DFT results

[GGA-PBE] rhombohedral Al2 As1 P1 [R3m], +3% uniaxial strain along [0001], other dimensions held: hole conductivity effective mass (directional harmonic mean) = 0.265 m₀, strain energy per atom = 8.670 meV per atom, uniaxial stress (tension positive) = 4.194 GPa
[r2SCAN+D4] CuGaSiO4 [Cc], -1% biaxial strain in the (001) plane (remark: doubtful): hole conductivity effective mass (directional harmonic mean) = 7.892 m₀
[GGA-PBEsol] orthorhombic Al2 As3 Ga2 Sb1 [Amm2]: hole conductivity effective mass (directional harmonic mean) = 0.114 m₀, Voigt–Reuss–Hill shear modulus = 37.34 GPa, Hill Young's modulus EH = 93.96 GPa
[GGA-PBEsol] rhombohedral Al1 Cu2 In1 O4 [R-3m] (remark: doubtful): hole conductivity effective mass (directional harmonic mean) = 2.250 m₀